Simulation summary

| Formula | Space group | System | Method | Remark | Surface energy [J/m²] |
|---|---|---|---|---|---|
| Sr2Rh | Fm-3m | (211) surface | r2SCAN | - | 0.40 |
| Ir2HfIn(213) | I4/mmm | - | r2SCAN | - | 2.06 |
| Sc3AlO6(11-20) | R-3 | - | PBEsol | - | 1.55 |
| CuNbO3(010) | C2/m | - | r2SCAN | - | 0.81 |
| Mg2Ga(11-20) | P-62c | - | r2SCAN | - | 0.83 |
| Ba3SiI2 | Fddd | (010) surface | r²SCAN+rVV10 | - | 0.37 |
| C14 ZrFe2(10-11) | - | - | r2SCAN | - | 2.47 |
| Cu2CdSiTeS3(111) | Cm | - | r2SCAN | - | 0.41 |
| Sc2GeSe(10-17) | R-3m | - | r²SCAN+rVV10 | - | 1.11 |
| CuCrSnSe4 | Imma | (010) surface | r2SCAN | - | 0.52 |
| Sn5Se6(131) | C2/m | - | r2SCAN | - | 0.19 |
| K2S3O6(011) | Pnma | - | r2SCAN | - | 0.18 |
| C12TeF10 | P21 | (100) surface | r²SCAN+D4 | - | 0.13 |
| MgMnO3(10-17) | R-3 | - | r²SCAN+U | - | 1.38 |
| In2AlAsS3(11-1) | Cm | - | r²SCAN+rVV10 | - | 0.56 |
| LiVMoO6(201) | Cm | - | r2SCAN | - | 0.32 |
| Mn3Sn(100) | Fm-3m | - | r2SCAN | - | 1.11 |
| Nb2Mn3Ni(0001) | P63/mmc | - | r2SCAN | - | 2.76 |
| Mg4Rh7As6(100) | Im-3m | - | r2SCAN | - | 1.42 |
| Zn2Sn2As3P(11-1) | C2 | - | r²SCAN+rVV10 | - | 0.83 |
| K3NaP2O6F2(11-20) | P-3m1 | - | r2SCAN | - | 0.43 |
| Ba2SnS4(10-1) | P21/c | - | r2SCAN | - | 0.35 |
| SrIn2I8 | C2/m | (111) surface | r²SCAN+rVV10 | - | 0.17 |
| AlAsO4(112) | I-4 | - | r2SCAN | - | 1.22 |
| HfCo2B2 | I4/mmm | (112) surface, no spin | r2SCAN | - | 2.90 |
| Hf5ZnSb3(0001) | P63/mcm | - | r2SCAN | - | 1.55 |
| FeCoAs4(110) | P2/m | - | r2SCAN | - | 1.06 |
| Mn24Al5 | I-43m | (110) surface | r2SCAN | - | 1.56 |
| Ta2WRe | Fm-3m | (211) surface | r2SCAN | - | 3.60 |
| Na4Fe3AlO8(011) | P1 | - | r2SCAN | may be polar | 1.09 |
| Ba3Ta5O15 | P4/mbm | (001) surface | r2SCAN | - | 1.19 |
| C15 ScNi2(311) | - | no spin | r2SCAN | - | 2.06 |